When the reaction Si(NSi2H6)(g) + e⁻ → Si(g) + NSi2H6⁺(g, rearranged) + 2e⁻ is calculated with r2SCAN-D4//ωB97X-D3(BJ) (remark: not checked against measurements), the thermochemical threshold energy at 0 K is 10.36 eV.

When the dissociative attachment process e + PF2 → F⁻ + PF in the gas phase is calculated with ωB97M-V//ωB97X-D3(BJ) (remark: not checked against measurements), the thermochemical threshold energy at 0 K is 1.87 eV.

When the gas-phase dissociative ionization e⁻ + GaMe(SH) → Ga(SH) + CH3⁺ + 2 e⁻ is calculated with B2GP-PLYP-D3(BJ)//ωB97X-D3(BJ) (remark: not checked against measurements), the thermochemical threshold energy at 0 K is 10.90 eV.

When dissociative ionization of gaseous Hf(NH2)4 by electron impact to give Hf(NH2)3 + NH2⁺ + 2 e⁻ is calculated with CCSD(T)//ωB97X-D3(BJ) (remark: not checked against measurements), the thermochemical threshold energy at 0 K is 15.67 eV.

We ran PBE0-D3(BJ)//ωB97X-D3(BJ) on the dissociative attachment process e + CHBrI2 → Br⁻ + CHI2 in the gas phase (remark: not checked against measurements) and found that its thermochemical threshold energy at 0 K is -0.83 eV.

When the gas-phase dissociative electron attachment e⁻ + TiEtCl3 → TiEtCl2 + Cl⁻ is calculated with r2SCAN-D4//ωB97X-D3(BJ) (remark: not checked against measurements), the thermochemical threshold energy at 0 K is 0.90 eV.

When the gas-phase dissociative electron attachment e⁻ + Mg(NH2)(NEt2) → Mg(NEt2)⁻ + NH2 is calculated with B2GP-PLYP-D3(BJ)//ωB97X-D3(BJ) (remark: not checked against measurements), the thermochemical threshold energy at 0 K is 2.63 eV.

When the gas-phase dissociative electron attachment e⁻ + Ru(Me-amd)2(CO) → Ru(Me-amd)(CO) + Me-amd⁻ (Me-amd: N,N'-dimethylacetamidinato) is calculated with PBE0-D3(BJ)//ωB97X-D3(BJ) (remark: not checked against measurements), the thermochemical threshold energy at 0 K is 1.95 eV.

We ran r2SCAN-D4//ωB97X-D3(BJ) on the gas-phase dissociative electron attachment e⁻ + TaCl5(SMe2) → TaCl5⁻ + Me2S (remark: not checked against measurements) and found that its thermochemical threshold energy at 0 K is -1.44 eV.

When the dissociative ionization channel e⁻ + SnH2(OH)(g) → SnH2⁺(g, loosely bound fragments) + OH(g) + 2 e⁻ is calculated with ωB97M-V//ωB97X-D3(BJ) (remark: not checked against measurements), the thermochemical threshold energy at 0 K is 10.44 eV.

We ran B2GP-PLYP-D3(BJ)//ωB97X-D3(BJ) on the gas-phase dissociative electron attachment e⁻ + Ti(NMe2)(OH) → Ti(OH)⁻ + NMe2 (remark: not checked against measurements) and found that its thermochemical threshold energy at 0 K is 2.96 eV.

We ran r2SCAN-D4//ωB97X-D3(BJ) on the gas-phase dissociative electron attachment e⁻ + AlEtCl2 → AlCl2 + C2H5⁻ (remark: not checked against measurements) and found that its thermochemical threshold energy at 0 K is 3.46 eV.